formula & space group & case & functional & remark & result \\
\hline
the gas-phase dissociative ionization e⁻ + MoSCl2 → MoSCl + Cl⁺ + 2 e⁻ & - & - & CCSD(T)//ωB97X-D3(BJ) & not checked against measurements; some of this molecule's thresholds have a large triples correction & thermochemical threshold at 0 K 17.00 eV \\
SiHF2* → SiF2* + H* on Co/Si-terminated CoSi(100) & - & - & harmonic transition-state theory on RPBE//rev-vdW-DF2 & a stray imaginary mode, so a lower structure may lie near; no saddle was found on the path & 200 °C forward rate constant, log10(k/s⁻¹) 12.8; 300 °C forward rate constant, log10(k/s⁻¹) 13.1; 400 °C forward rate constant, log10(k/s⁻¹) 13.1; log10 of the reverse reaction rate per site in s⁻¹ at unit coverages and 300 °C 12.6 \\
glassy InGaZnO4 & - & O atom (bonded to 1 In, 1 Ga and 2 Zn; 2.50 Å from the defect) at an O vacancy holding one H (charge +1; as H on metal; the missing O was bonded to 3 In and 1 Zn; nearest metals Zn at 2.1 Å, In at 2.1 Å, In at 2.6 Å, In at 2.8 Å and Ga at 3.0 Å) & HSE06 on r2SCAN geometries & such values missed their lab check; a learned potential made the glass; the structure isn't a minimum in HSE06; the sign means little, as η is near 1 & ¹⁷O quadrupolar coupling constant C_Q 2.89 MHz \\
AlN(10-10) slab with a single H adsorbed on every top-layer N and a single NH2 on every top-layer Al & - & band of the N-C stretch of CH2 bonded to C and N (mixed with the N-C stretch of CH3 bonded to N; skeletal bend at Hf bonded to five N; one mode per cell) at the reacting site after the step N-H* + Hf(NEtMe)4 → N-Hf(NEtMe)3* + HNEtMe, slab model with a cell area of 0.9 nm² & DFT-PBEsol & not checked against measurements; the product may have lower forms; rough, from few k-points & in-plane infrared intensity Ix + Iy per cell 52 km/mol \\
4H-silicon carbide & - & H interstitial (H_i), 4H polytype, charge +1, Cs symmetry, local vibrational mode: the 2nd highest of 3, a bend or wag of H across its bond to C & RPBE at r2SCAN's lattice & may lie within the host's longitudinal optical band & harmonic frequency ω 974 cm⁻¹ \\
the reaction cyclo[CCHCHCHCH]* → CHCHCHCHC* on Ru(10-15) & - & - & r2SCAN+rVV10//rev-vdW-DF2 & not checked against measurements & energy of reaction with all species adsorbed separately -0.16 eV \\
α-In2Se3-type In2S3 monolayer & - & uniform polarization reversal at fixed lattice, at the transition state & r2SCAN+rVV10 & not checked against measurements & shortest In–S bond length for 6-coordinate In 2.51 Å; d_max(In–S) for 6-coordinated In 2.96 Å; shortest In–S bond length for 4-coordinate In 2.41 Å; d_max(In–S) for 4-coordinated In 2.53 Å \\
AuCd3 & P6_3cm & DFT-r2SCAN optimised crystal structure & LAK + Boltzmann transport with a constant mean free path & the same calculation in r2SCAN missed its lab check & apparent carrier conc. n_Hall at 295 K (from magnitude of avg. RH) 4.86 ×10²² cm⁻³; μ_Hall/ℓ (T = 295 K, MFP ℓ in nm) 0.808 cm² V⁻¹ s⁻¹ \\